an adatom of Al on free-standing monolayer GeS (puckered); HSE06 (remark: the same atoms are lower as another defect; such sites, shapes and spins missed their lab check); height of the Al atom above the sheet's outer atomic plane (charge +1) 1.61 Å; Bader charge of the Al atom (charge +1) 0.82 e; net spin moment (charge 0) 1 μB; distance from the Al atom to its nearest neighbour, S (charge 0) 2.43 Å; height of the Al atom above the sheet's outer atomic plane (charge 0) 1.38 Å; Bader charge of the Al atom (charge 0) 0.98 e